Calculated properties

* wurtzite Al0.67Sc0.33N with Ca on 4.17% of the cation sites and Ti on 4.17% of the cation sites, stress-free, one quasi-random Al28Sc16Ti2Ca2N48 cell, lowest unconstrained path found for polarization reversal in 48 formula units: HSE06 on r2SCAN+rVV10 geometries calculated band-gap energy (at the transition state) 2.2 eV
* (100)-oriented anatase TiO2/SiO2 superlattice, 3 and 1 cation planes in turn, stress-free, space group Pmma: r2SCAN+rVV10 (remark: not checked against measurements) calculated band-gap energy 2.2 eV
* polar o-Hf0.5Zr0.5O2 with 12.5% of the cations replaced by La and 3.12% of the O sites left vacant as compensation, film constrained in plane to the (111) net of the polar phase, biaxially strained by +2%, own lowest-energy orientation, alloy modeled by one Hf14Zr14La4O62 SQS: HSE06 on r2SCAN+rVV10 geometries (remark: not checked against measurements; the best-oriented polar phase is strongly distorted) calculated band-gap energy (counting any defect levels) 5.4 eV
* polar o-Hf0.5Zr0.5O2 with 12.5% of the cations replaced by Ti, film constrained in plane to the (001) net of the polar phase, biaxially strained by 0%, own lowest-energy orientation, alloy modeled by one Hf14Zr14Ti4O64 SQS: HSE06 on r2SCAN+rVV10 geometries (remark: not checked against measurements) calculated band-gap energy (counting any defect levels) 4.6 eV
* polar orthorhombic (Pca21) ZrO2 with uncompensated vacancies on 1.56% of the O sites, clamped to the polar phase's (001) plane at +2% biaxial strain, in its own lowest orientation, Zr32O63 cell: HSE06 on r2SCAN+rVV10 geometries (remark: not checked against measurements) calculated band-gap energy (counting any defect levels) 2.2 eV
* wurtzite ZnO with 16.7% Na and 16.7% Y on the cation sublattice, fully relaxed, single Zn32Na8Y8O48 SQS: HSE06 on r2SCAN+rVV10 geometries (remark: this method missed its lab check) calculated band-gap energy (counting any defect levels) 2.7 eV
* wurtzite AlN with 8.33% Ca and 8.33% Hf on the cation sublattice, (0001) film, -2% biaxial strain, one Al40Ca4Hf4N48 SQS, lowest-barrier unconstrained switching path found, 48 f.u.: HSE06 on r2SCAN+rVV10 geometries calculated band-gap energy (at the transition state) 4.1 eV
* anatase TiO2 with 1 Pb for Ti and 2 interstitial H in 16 formula units, lowest arrangement found, stress-free, space group C2: PBEsol (remark: not checked against measurements) calculated band-gap energy 1.5 eV
* perovskite BaZrO3 with 1 Mg and 2 Nb both substituting for Zr per 8 formula units, lowest-energy configuration in the search, zero-stress geometry, symmetry P4/m: HSE06 on r2SCAN+rVV10 geometries (remark: not checked against measurements; its symmetry isn't settled) calculated band-gap energy 4.1 eV
* wurtzite-type Zn0.67Mg0.33O containing Si at 2.08% of cation sites and charge-balancing cation vacancies at 2.08% of cation sites, fully relaxed, single Zn30Mg16SiO48 SQS: HSE06 on r2SCAN+rVV10 geometries (remark: this method missed its lab check) calculated band-gap energy (counting any defect levels) 2.8 eV
* polar orthorhombic (Pca21) Hf0.5Zr0.5O2 with Ba on 3.12% of the cation sites and compensating vacancies on 1.56% of the O sites, clamped to the polar phase's (111) plane at +1% biaxial strain, in its own lowest orientation, one quasi-random Zr16Hf15BaO63 cell: r2SCAN+rVV10 (remark: not checked against measurements) calculated band-gap energy (counting any defect levels) 4.3 eV
* ZrO2 + 6.25 at.% Sn (cation basis), orthorhombic Pbca, antipolar, film constrained in plane to the (111) net of the polar phase, biaxially strained by 0%, own lowest-energy orientation, alloy modeled by one Zr30Sn2O64 SQS: HSE06 on r2SCAN+rVV10 geometries (remark: not checked against measurements) calculated band-gap energy (counting any defect levels) 5.3 eV
* beryllium and tin co-doped AlN, hexagonal BN-like polymorph with planarity enforced, 12.5% and 12.5% of cation sites respectively, fully relaxed, single Al36Be6Sn6N48 SQS: r2SCAN+rVV10 (remark: the same calculation in HSE06 missed its lab check) calculated band-gap energy (counting any defect levels) 1.8 eV
* Pca2₁ ZrO2 with Al on 6.25% and Ta on 6.25% of the cation sites, (001) film with ε_xx = ε_yy = 0% in the film plane, one Zr28Al2Ta2O64 SQS supercell, homogeneous reversal via space group Pbcm, O atoms traversing the cation planes: HSE06 on r2SCAN+rVV10 geometries calculated band-gap energy (at the transition state) 5.2 eV
* non-polar orthorhombic (Pbcn) HfO2 with Sr on 6.25% of the cation sites and W on 6.25% of the cation sites, stress-free, one quasi-random Hf28Sr2W2O64 cell: r2SCAN+rVV10 (remark: not checked against measurements) calculated band-gap energy (counting any defect levels) 3.3 eV
* tetragonal (P42/nmc) ZrO2 with La on 6.25% of the cation sites and Ta on 6.25% of the cation sites, clamped to the polar phase's (001) plane at -2% biaxial strain, in its own lowest orientation, one quasi-random Zr28La2Ta2O64 cell: r2SCAN+rVV10 (remark: not checked against measurements) calculated band-gap energy (counting any defect levels) 4.3 eV